Computed values

formula	functional	remark	static dielectric constant ε0
glassy GeSe (atomic ratio Ge:Se = 29:71)	DFT (r2SCAN)	a learned potential made the glass	7.41
glassy Ge17.5Ti7.3Zr6.3Nb2O67	DFT (r2SCAN)	a learned potential made the glass	12.4
glassy Zn30.4Si10Hf3O56.5	DFT (r2SCAN)	a learned potential made the glass	10.4
(Ti0.83Zr0.17)O2 glass	DFT (r2SCAN)	a learned potential made the glass	32.0
glassy Si–Y–O–N (29.5 at.% Si, 8.8 at.% Y, 40.7 at.% O and 21 at.% N)	DFT (r2SCAN)	a learned potential made the glass	9.47
glassy GeSeS (atomic ratio Ge:Se:S = 8:77:15)	DFT (r2SCAN)	a learned potential made the glass	7.51
glassy SiN0.587 (mass density 2.482 g cm⁻³)	DFT (r2SCAN)	a learned potential made the glass	11.7
glassy GeAsSbTe (atomic ratio Ge:As:Sb:Te = 18:16:5:61)	DFT (r2SCAN)	a learned potential made the glass	23.5
glassy In25.5Si6.9Ga6.2O61.4	DFT (r2SCAN)	a learned potential made the glass	13.7
glassy Y–Hf–Al–O–N (18.9 at.% Y, 15.6 at.% Hf, 6.6 at.% Al, 38.3 at.% O and 20.6 at.% N)	DFT (r2SCAN)	a learned potential made the glass	19.5
amorphous Ta77La23 oxide	DFT (r2SCAN)	a learned potential made the glass	20.3
glassy GeSiTeSe (atomic ratio Ge:Si:Te:Se = 15:22:24:39)	DFT (r2SCAN)	a learned potential made the glass	9.57
glassy Si–Ca–La–B–O–N (22 at.% Si, 9.3 at.% Ca, 5.9 at.% La, 5.1 at.% B, 33.5 at.% O and 24.2 at.% N)	DFT (r2SCAN)	a learned potential made the glass	10.7
glassy Ti20.2Al9.9Ta4.1O65.7	DFT (r2SCAN)	a learned potential made the glass	18.6
glassy Hf17.1Si8.4Ti6.4Al1.7O66.4	DFT (r2SCAN)	a learned potential made the glass	14.0
glassy GeSbTeSe (atomic ratio Ge:Sb:Te:Se = 23:18:18:41)	DFT (r2SCAN)	a learned potential made the glass	22.4